First-principles data

PrPd2Sn4 (Cmcm)
functional: r2SCAN+rVV10
bulk modulus: 90 GPa

As4Fe3Ni (Pm, #6)
functional: r2SCAN
bulk modulus: 101 GPa

ScZr3N (Pm-3m)
functional: r2SCAN
bulk modulus: 128 GPa

As3Ge2Mg2P (C2, #5)
functional: r2SCAN
bulk modulus: 62 GPa

δ-NTa (Fm-3m, #225)
functional: r2SCAN
bulk modulus: 354 GPa
observed: NTa (phase not stated): bulk modulus 288 GPa

RbCuPdSe5 (P21/m)
functional: r2SCAN
bulk modulus: 26 GPa

Cu2GaBSe4 (I-4)
functional: r2SCAN
bulk modulus: 81 GPa

B2Fe4MnP (I4/mcm, #140)
functional: r2SCAN
bulk modulus: 193 GPa

Mo12NiSi3 (Pmmm, #47)
functional: r2SCAN
bulk modulus: 265 GPa

CrLaOS2 (Pnma, #62)
functional: r2SCAN
bulk modulus: 97 GPa

NiO5Ti2 (Cmcm, #63)
functional: r2SCAN+U
bulk modulus: 185 GPa

BiNa2Sn2 (Cmmm, #65)
functional: r2SCAN+rVV10
bulk modulus: 37 GPa

Hf2N4Zr (Cmcm, #63)
functional: r2SCAN
bulk modulus: 246 GPa

Ag2BeSnTe4 (I-4, #82)
functional: r2SCAN+rVV10
bulk modulus: 49 GPa

GaSiTe3 (P-31m, #162)
functional: r2SCAN+rVV10
bulk modulus: 30 GPa

Bi4TeS2 (R-3m)
functional: r2SCAN+D4
bulk modulus: 36 GPa

Mn6Fe7 (R-3m)
functional: r2SCAN
bulk modulus: 117 GPa

G-phase Ge7Mg6Ni16
functional: r2SCAN
bulk modulus: 150 GPa

Al2GaP3 (P3m1, #156)
functional: r2SCAN+rVV10
bulk modulus: 91 GPa

Heusler AlNi2Zr
functional: r2SCAN
bulk modulus: 164 GPa

Co2Ni (Pnma, #62)
functional: r2SCAN
bulk modulus: 218 GPa

Hf3MoC4 (R-3m)
functional: r2SCAN
bulk modulus: 271 GPa

CuNi3O6 (R3)
functional: r2SCAN
bulk modulus: 226 GPa

YRe2SiC (C2/m)
functional: r2SCAN
bulk modulus: 215 GPa

Ti4Ta3Ni (Im-3m)
functional: r2SCAN
bulk modulus: 150 GPa

Cl4H2Sr (Fdd2, #43)
functional: r2SCAN
bulk modulus: 17 GPa

Ag2BeGeO4 (Pc, #7)
functional: r2SCAN
bulk modulus: 125 GPa

cubic Laves phase Fe2Sc
functional: r2SCAN
bulk modulus: 113 GPa

CdSeSn (Cmme, #67)
functional: r2SCAN+rVV10
bulk modulus: 44 GPa

Hf5Sn4 (P63/mcm, #193)
functional: r2SCAN+rVV10
bulk modulus: 122 GPa

BeHg3Se4 (I-42m, #121)
functional: r2SCAN
bulk modulus: 56 GPa

O3SiSn (P2/c, #13)
functional: r2SCAN+rVV10
bulk modulus: 49 GPa